Simulation summary

Al2SbAs in P-4m2, Al-site Pb, sublattice concentration 1/16
functional: DFT (PBEsol)
remark: doubtful: it includes the strain energy of another functional's geometry
substitutional energy: 1.5 eV